Simulation summary

Within r²SCAN+rVV10, BiSbTe$_{3}$ [P2/m] (calculated at 300 K) is found to have a lattice heat conductivity of 1.4 W/m·K, a lattice thermal conductivity κ$_{l}$ in the absence of isotopic disorder of 1.4 W/m·K, a lattice thermal conductivity κ$_{L}$ for 100 nm grains of 0.99 W/m·K, a thermal diffusivity of the lattice of 1.2 mm²/s, an isochoric heat capacity Cv of 1.20 MJ/(m³ K) and a C$_{v}$-weighted anharmonic phonon linewidth as % of frequency of 2.9. As measured, BiSbTe3 (R-3m) has a thermal conductivity of 1 W/(m K) (lattice part, p-type).
Within r2SCAN, tetragonal scheelite LuNbO$_{4}$ is found to have a formation energy per atom of -3.42 eV/atom.
Ba2CePtO6 [Fm-3m] (at 300 K) was studied in r2SCAN, where its median heat-carrier MFP equals 9.2 nm, its κ-weighted median phonon speed equals 2.7 km/s and its median lifetime of the phonons responsible for heat conduction equals 5.2 ps.
AgPdF$_{6}$ [Cc] was studied in r²SCAN and HSE06, where its largest longitudinal piezoelectric stress constant equals 0.33 C m⁻², its hydrostatic d coefficient magnitude equals 5.3 pC/N, its max. longitudinal piezo voltage constant g equals 88.9 mV m/N, its highest thickness coupling coefficient k_t² equals 3.0 % and its highest transverse thin-film piezoelectric coefficient e$_{31}$,f equals 0.53 C m⁻².